β-Ga2O3 (010), clean surface, reaction Ga(CF3COO)* + CF3COOH(g) → Ga(CF3COO)2* + H* (on O) at a top Ga atom (originally bonded to 3 O), cell area 1.37 nm²
functional: rev-vdW-DF2//r2SCAN+rVV10
remark: not checked against measurements; a state may be metastable; the surface is metastable, as it has a lower form
reaction energy of ligand uptake: -2.64 eV

CH3C(CH3)NCCH2 adsorbed on the (111) facet of CoSi2 with Si as the terminating layer
functional: r2SCAN+rVV10//rev-vdW-DF2
remark: the same calculation in rev-vdW-DF2 missed its lab check
ΔE_form with CH4, NH3 and H2 gases as the energy reference: 5.11 eV

gas-phase dissociation Al(allyl)Me2⁻ → AlMe2 + allyl⁻
functional: ωB97M-V//ωB97X-D3(BJ)
remark: not checked against measurements; the ion is at best metastable
D(0 K): 2.48 eV

HfO2/SiO2 on Si(001), Si atom (bonded to 1 H at 1.53 Å, 1 O at 1.70 Å and 3 Si at 2.43 to 2.53 Å; bonded to the added H; 0.2 Å into the Si from the Si/SiO2 interface at the channel's upper face) at interstitial H (charge -1; 0.9 Å into the amorphous SiO2 from the Si/SiO2 interface at the channel's upper face) in a stack
functional: HSE06 ΔSCF
remark: atoms' shifts narrowly missed their lab check; one small model of the interface; the frozen core made Si's shifts 12% too large in test molecules
Si 2p XPS chemical shift from the mean binding energy inside the defect-free silicon: 0.38 eV

CH2CC(ads) → CHCC(ads) + H(ads) on the Ru(10-15) surface
functional: RPBE//rev-vdW-DF2
remark: not checked against measurements
reaction energy E_rxn, non-interacting separate adsorbates: 0.24 eV

the gas-phase dissociative electron attachment e⁻ + Zn(GeH3)Cl → Zn(GeH3)⁻ + Cl
functional: ωB97M-V//ωB97X-D3(BJ)
remark: not checked against measurements
reaction threshold energy from thermochemistry at 0 K: 3.05 eV

Yb-substituted m-phase Hf0.5Zr0.5O2 (P21/c) with an Yb cation fraction of 18.8% and a compensating O-vacancy fraction of 4.69%, stress-free, Hf13Zr13Yb6O61 SQS supercell, one configuration
functional: LDA
orientationally averaged static dielectric constant, clamped cell: 17.8
minimum principal value of the static relative permittivity tensor at fixed strain: 15.8
second-largest principal static permittivity at constant strain: 17.9
largest principal static dielectric constant at fixed strain: 19.7

single Si vacancy at the mixed Rh/Si-terminated RhSi(101) surface (MnP type), lowest-energy surface reconstruction found within the (1×1) cell
functional: RPBE + transition-state theory with r2SCAN vibrations
remark: the same calculation in r2SCAN missed its lab check on pure metals' adatoms
log10 of the surface-defect hopping diffusivity in cm²/s at 300 °C, parallel to [010]: -7.0
log10 [δ_sD_s (cm³/s)] along [010], 100 °C, stoichiometric compound: -27.9
log10 [δ_sD_s (cm³/s)] along [010], 300 °C, stoichiometric compound: -21.9
log10 [δ_sD_s (cm³/s)] along [010], 400 °C, stoichiometric compound: -20.2

gas-phase reaction Cr(CO)5(PEt3) → Cr(CO)5 + PEt3
functional: ωB97M-V//PBE0-D3(BJ)
remark: this method missed its lab check
bond dissociation enthalpy (BDE) at 298 K: 202.4 kJ/mol
ΔGr at 298 K and 1 bar: 143 kJ/mol
ΔGr at 500 K and 1 bar: 102 kJ/mol
ΔGr at 700 K and 1 bar: 62 kJ/mol

the aqueous cleavage of the Si-O bond of Si(OSiH3)(OH)2-OSiH3 (a cluster model of SiO2) by acid hydrolysis with H3O⁺, 3 further explicit waters, etchant at 1 mol/L, an alternative to the lowest path found, associative path
functional: LC-ωPBE-D3(BJ)/SMD//B3LYP-D4
remark: this method missed its lab check; probably too high, as the hydronium must stay beside the bond
activation free energy at 25 °C (largest rise from the reactants or any earlier minimum): 87.8 kJ/mol

gas-phase dissociative electron attachment e⁻ + MoMeCl3 → MoMeCl2 + Cl⁻
functional: B2GP-PLYP-D3(BJ)//ωB97X-D3(BJ)
remark: not checked against measurements
reaction threshold energy from thermochemistry at 0 K: 0.33 eV

non-crystalline In-Zn oxide of metal composition In:Zn = 1:3, O atom (bonded to 1 In and 3 Zn; 3.40 Å from the defect) at an O vacancy holding one H (charge +1; as H on metal; the missing O was bonded to 2 In and 1 Zn; nearest metals Zn at 1.8 Å, In at 2.1 Å, Zn at 2.7 Å, In at 2.7 Å and Zn at 2.9 Å)
functional: r2SCAN
remark: such values missed their lab check; a learned potential made the glass; includes a lasting rearrangement of the glass
oxygen-17 quadrupolar coupling C_Q: 3.19 MHz
asymmetry parameter of the nuclear quadrupole interaction: 0.49

(101) face of α-cristobalite (SiO2) bearing 4.9 silicon–hydrogen bonds per square nanometer, reaction Si-H* + MoCl5 → Si-Cl* + MoHCl4, supercell area of 1.63 nm²
functional: r2SCAN+rVV10
dTS(Si–Cl) of the bond formed in the reaction: 2.49 Å
dTS(Mo–H) of the bond formed in the reaction: 1.82 Å
dTS(Si–H) of the bond cleaved in the reaction: 1.61 Å
dTS(Mo–Cl) of the bond cleaved in the reaction: 2.49 Å
TS imaginary frequency (lower bound): 100 1/cm
zero-point vibrational energy (ZPVE) correction to the transition-state energy vs separated reactants: -0.01 eV

gas-phase reaction Bi(OiPr)3 + H2O → Bi(OH)(OiPr)2 + iPrOH
functional: PBE0-D3(BJ)
imaginary frequency of the transition state (absolute value): 532 1/cm
d(O-H) of the breaking bond in the transition state: 1.321 Å
d(Bi-O) of the breaking bond in the transition state: 2.292 Å
forming O-H bond length in the transition state: 1.115 Å
forming Bi-O bond length in the transition state: 2.303 Å

an isolated pair of neutral Ca atoms, lowest electronic state found, classical scattering by the repulsive part of the potential, by centre-of-mass energy
functional: scalar-relativistic ωB97M-V
remark: not checked against measurements
momentum-transfer cross section at 100 eV: 3.69 Å²
momentum-transfer cross section at 300 eV: 2.03 Å²
momentum-transfer cross section at 1000 eV: 0.962 Å²
momentum-transfer cross section at 3000 eV: 0.427 Å²

isolated He⁰–Be⁰ atom pair, lowest electronic state found, positive when Be carries the partial positive charge
functional: scalar-relativistic r2SCAN
net electric dipole at a pair distance of 0.6 Å: -1.55 D
net electric dipole at a pair distance of 0.7 Å: -1.78 D
net electric dipole at a pair distance of 0.8 Å: -1.95 D
net electric dipole at a pair distance of 0.9 Å: -2.05 D
net electric dipole at a pair distance of 1 Å: -4.42 D
net electric dipole at a pair distance of 1.1 Å: -4.40 D